Calculated properties

| Crystal | Symmetry | Case | Functional | Remark | Result |
|---|---|---|---|---|---|
| lutetium zirconium oxide (Lu2ZrO5) | Cmcm, No. 63 | point defect Nb_Zr | r2SCAN with HSE06 band edges | - | number of unpaired electrons per defect of charge -2 1 |
| MgS | P63mc | holes | r2SCAN with spin–orbit coupling | - | maximum power factor per unit relaxation time (PF/τ) at 300 K 12 ×10¹⁰ W/(m K² s); maximum power factor per unit relaxation time (PF/τ) at 600 K 34 ×10¹⁰ W/(m K² s) |
| gold antimonide (AuSb5) | C2/m, No. 12 | - | r2SCAN+rVV10 | - | gold electric field gradient (Vzz) -16.0 ×10²¹ V/m²; Au-site field-gradient asymmetry parameter 0.04; Au quadrupolar coupling magnitude 212 MHz; highest pure quadrupole resonance frequency of gold 106 MHz |
| rocksalt lead telluride | Fm-3m, No. 225 | point defect Co_Pb | HSE06 | further charges may be stable | zero-phonon energy for hole capture at a centre of charge -1 0.91 eV; relaxation energy for hole capture in charge state -1 0.17 eV; average phonon energy for hole capture in charge state -1 10 meV; PL peak position for radiative hole capture by the -1 charge state 0.74 eV; emission linewidth at 300 K for hole capture by the -1 charge state 0.22 eV |